Task: estimate the hybrid DFT (HSE06) result for C16H19 (P-1).
Answer: calculated minimum direct band gap 3.27 eV